AM05 run on RbLiHgTe2 in I-4m2 finished: formation energy = -0.8 eV per atom
HSE06 run on CsNa2TaSe4 in I-42m finished: formation energy = -1.2 eV per atom
revTPSS run on Al3Ga4N4As3 in Imm2, No. 44 (remark: doubtful: it includes the strain energy of another functional's geometry) finished: formation energy = -0.3 eV per atom
r2SCAN run on SrAsF in Cmcm, No. 63 finished: formation energy = -2.6 eV per atom
PET-OMat-S (machine-learned potential) run on intermetallic Cs2K2ZnBi2 in R-3m, No. 166 finished: formation energy = -0.4 eV per atom
LDA run on intermetallic TaW3 in Immm, No. 71 (remark: doubtful: it includes the strain energy of another functional's geometry) finished: formation energy = -0.1 eV per atom
PET-OMat-S (machine-learned potential) run on silver zinc aluminum selenide AgZn2AlSe4 in Pm, No. 6 finished: formation energy = -0.6 eV per atom
PET-OMat-S (machine-learned potential) run on Pb2CdNSb in P4/mmm, No. 123 finished: formation energy = 0.3 eV per atom
r²SCAN+D3(BJ) run on In2Al4As5Sb in P3m1, No. 156 (remark: doubtful: it includes the strain energy of another functional's geometry) finished: formation energy = -0.4 eV per atom
PBEsol run on potassium rhodium fluoride KRhF6 in R-3, No. 148 finished: formation energy = -1.8 eV per atom
r2SCAN run on Zn2V2Se3S3 in Pm, No. 6 finished: formation energy = -0.8 eV per atom
PBEsol run on triclinic WO3 in P-1 finished: formation energy = -2.2 eV per atom [observed: formation enthalpy = -843 kJ/mol (triclinic)]
PBEsol run on CsZnAs3O6 in R3, No. 146 finished: formation energy = -1.4 eV per atom
WC run on Bi2LaAlO6 in P4/mmm (remark: doubtful: it includes the strain energy of another functional's geometry) finished: formation energy = -1.6 eV per atom
LDA run on SbAlO3 in R3m, No. 160 (remark: doubtful: it includes the strain energy of another functional's geometry) finished: formation energy = -2.4 eV per atom
MACE-MPA-0 (machine-learned potential) run on intermetallic Y3Ni2Cu3 in P-62m, No. 189 finished: formation energy = -0.3 eV per atom
HSE06 run on cobalt hafnium silicide Co2HfSi2 in I4/mmm, No. 139 (remark: doubtful: it includes the strain energy of another functional's geometry) finished: formation energy = -0.6 eV per atom
TM run on AlAg3 in Pm-3m finished: formation energy = 0.0 eV per atom
LAK run on intermetallic Hf2AuAl in I4/mmm, No. 139 finished: formation energy = -0.3 eV per atom
PET-OMat-S (machine-learned potential) run on Ni5MgAs in P4/mmm finished: formation energy = -0.2 eV per atom
r²SCAN+rVV10 run on intermetallic Hf8Cr in I4/mmm, No. 139 finished: formation energy = 0.2 eV per atom
LDA run on CO2 in Fm-3m finished: formation energy = 2.0 eV per atom
PBEsol run on potassium chromium selenide KCrSe2 in R-3m, No. 166 finished: formation energy = -0.8 eV per atom
r2SCAN run on potassium cadmium bismuth bromide KCdBiBr6 in P312, No. 149 finished: formation energy = -1.3 eV per atom
r²SCAN+D3(BJ) run on W3MoSe8 in P-6m2 finished: formation energy = -0.6 eV per atom
HSE06 run on PbSeS in P4/mbm, No. 127 finished: formation energy = -0.3 eV per atom
r2SCAN run on hafnium titanium cobalt antimonide Hf3Ti3CoSb2 in P-62m, No. 189 finished: formation energy = -0.5 eV per atom
vdW-DF2 run on Ge3SnC6 in R3m, No. 160 finished: formation energy = 0.8 eV per atom
r2SCAN run on Mn2STe in Pmc21 finished: formation energy = -0.8 eV per atom
PBEsol run on Rb3SbBr6 in Fm-3m, No. 225 finished: formation energy = -1.4 eV per atom
HSE06 run on hafnium indium carbide Hf3InC in Cmcm, No. 63 (remark: doubtful: it includes the strain energy of another functional's geometry) finished: formation energy = -0.6 eV per atom
r2SCAN run on intermetallic Ti4Mo3 in Cm, No. 8 finished: formation energy = -0.1 eV per atom